binary-encounter-Bethe (BEB) theory on G0W0 levels//ωB97X-D3(BJ) run on gaseous In(NH2)(NHtBu)2, name: amidobis(tert-butylamido)indium (remark: this method missed its lab check) finished: peak total electron-impact ionization cross section = 36.5 Å²
binary-encounter-Bethe (BEB) theory on Hartree-Fock orbitals with an ωB97M-V threshold run on gaseous GaH3(thf), name: trihydrido(tetrahydrofuran)gallium (remark: this method missed its lab check) finished: peak total electron-impact ionization cross section = 15.1 Å²